Computed values

According to r2SCAN+rVV10, a neutral Ca atom on Ga's site in clean GaN(10-10) (1.32 nm² cell) has a Bader charge of the Ca atom (in the second atomic layer) of 1.47 e, a Bader charge of the Ca atom (in the third atomic layer) of 1.44 e, a Bader charge of the Ca atom (in the fourth atomic layer) of 1.45 e and a Bader charge of the Ca atom (in the sixth atomic layer) of 1.44 e.